Simulation summary

Crystal  Space group  Method  Remark  Formation enthalpy [eV per atom]
scandium hafnium phosphide (ScHfP₂)  P4/mmm  SevenNet-0 (machine-learned potential)  -  -1.4
V-In compound V₃In  Pm3̄n  AM05  -  0.1
barium lutetium oxide (Ba₂Lu₂O₅)  P4/mmm  optB88-vdW  doubtful: it includes the strain energy of another functional's geometry  -3.4
cesium sodium mercury telluride (CsNaHgTe₂)  I4̄m2  vdW-DF-C09  -  -0.8
Zn₇S₆Se  R3m  r2SCAN meta-GGA  -  -1.0
InAlTe3  P21/m  HSE06 hybrid DFT  -  -0.5
In-Bi compound InBi  P6₃mc  PBEsol+D3(BJ)  -  0.1
NbNiCuAl  P-6m2  SevenNet-l3i5 (machine-learned potential)  -  -0.3
BiSc3Se6  Pm  DFT-LDA  -  -1.4
BaRuCdH6  Cm  PET-OMAD-S+D3(BJ) (machine-learned potential)  -  -0.3
Ca-Ti-Zn-Ga compound CaTiZnGa  F4̄3m  HSE06 hybrid DFT  doubtful: it includes the strain energy of another functional's geometry  -0.1
Pd2PtIn3  P-3m1  PET-OMAD-S (machine-learned potential)  -  -0.5